Simulation summary

Task: estimate the DFT (r2SCAN) result for NaMn3AsTe2 (space group #11).
Answer: E_form -0.65 eV per atom

Q: What does r2SCAN+rVV10 give for Gd2FeI2 (space group #166)?
A: The E_form is -0.72 eV per atom.

Q: What does r2SCAN+rVV10 give for MgIn2Te4 (magnesium indium telluride) (space group #82)?
A: The E_form is -0.61 eV per atom.

Task: estimate the r2SCAN+rVV10 result for Ni(NH3)2Cl2 (diamminenickel(II) chloride) (space group #8).
Answer: E_form -0.64 eV per atom

Q: What does r2SCAN+rVV10 give for NaMnC4Sb (space group #63)?
A: The E_form is -0.15 eV per atom.

Task: estimate the r2SCAN+rVV10 result for ordered K0.5Li0.5F (space group #64).
Answer: E_form -3.05 eV per atom

Task: estimate the DFT-PBE result for NiPd2 (space group #140).
Answer: E_form 0.09 eV per atom

Q: What does DFT-PBEsol give for Pb3HgS4 (space group Amm2)?
A: The E_form is -0.43 eV per atom.

Task: estimate the r2SCAN+U result for KCoPdF6 (space group #10).
Answer: E_form -2.13 eV per atom

Q: What does DFT-PBE give for Ta2ReB3 (space group #63)?
A: The E_form is -0.60 eV per atom.

Q: What does DFT-PBE give for TaNb4Si3 (space group #140)?
A: The E_form is -0.68 eV per atom.

Task: estimate the r2SCAN+rVV10 result for AgFeCrF7 (space group #9).
Answer: E_form -2.54 eV per atom